Formula  Space group  Case  Theory  Remark  Result
SiO₂/Si(110)  -  Si atom (bonded to 3 O at 1.62 to 1.63 Å and 1 Si at 2.55 Å; 1.3 Å from the defect's centre; 5.3 Å into the amorphous SiO2 from the interface) at an O vacancy (charge 0; 5.5 Å into the amorphous SiO2 from the interface) in a stack  HSE06 ΔSCF  atoms' shifts narrowly missed their lab check; one small model of the interface; the frozen core made Si's shifts 12% too large in test molecules  Si 2p binding energy shift with respect to the same atom without the defect -0.56 eV
diamond cubic silicon  Fd-3m, No. 227  selenium substitutional paired with a fluorine interstitial defect, charge +1, atom: Si with 3 Si at 2.35 to 2.36 Å and 1 Se at 2.41 Å, 2.4 Å from the defect  HSE06 ΔSCF on r²SCAN geometries  such values missed their lab check; one k-point can split like atoms by about 0.3 eV; the frozen core may make Si's shifts 10 to 20% too large  ΔBE(Si 2p) vs. defect-free bulk 0.93 eV
α-quartz silica  -  nitrogen substitutional on oxygen paired with a copper interstitial defect, charge 0, atom: Si with 3 O at 1.63 to 1.64 Å and 1 N at 1.66 Å, 1.7 Å from the defect  PBEsol ΔSCF on r²SCAN geometries  such values missed their lab check; the frozen core may make Si's shifts 10 to 20% too large  ΔBE(Si 2p) vs. defect-free bulk -0.97 eV
lanthanum-doped HfO₂/SiO₂ on (001) silicon  -  Si atom (bonded to 3 Si at 2.35 to 2.42 Å; 0.0 Å from the defect's centre; 0.4 Å into the Si from the Si/SiO2 interface at the channel's lower face) at a Si dangling bond (backed by three Si) (charge -1; 0.4 Å into the Si from the Si/SiO2 interface at the channel's lower face) in a stack  r²SCAN ΔSCF on HSE06 geometries  atoms' shifts narrowly missed their lab check; one small model of the interface; the frozen core made Si's shifts 12% too large in test molecules  Si 2p binding energy shift with respect to the same atom without the defect -1.46 eV